DFT results

With RPA@r²SCAN, we obtain for IrNi$_2$Ge$_4$ in R-3m a formation energy per atom of -0.17 eV per atom.

With HSE06 hybrid DFT, we obtain for LaTi2Zn in P4mm a formation energy per atom of 0.04 eV per atom.